We ran PBEsol on SnSi4 (C2/m) and found that its volume is 22.5 Å³/atom. We ran HISS on Ba4SeTe3 (Cmmm, orthorhombic) and found that its calculated band gap is 2.50 eV. When Ni2Ge (Pmmn, orthorhombic) is calculated with r2SCAN, the phonon-limited resistivity at 300 K is 14.1 μΩ cm. When Zr2OS (P63/mmc) is calculated with PBEsol, the density of states within about 0.2 eV of the Fermi level is 0.366 states/eV per atom, the shear modulus (Hill average) is 88.59 GPa, the Young's modulus (Hill average) is 229.1 GPa, the elastic constant C11 is 264.9 GPa, the elastic constant C12 is 128.7 GPa and the elastic constant C13 is 147.4 GPa.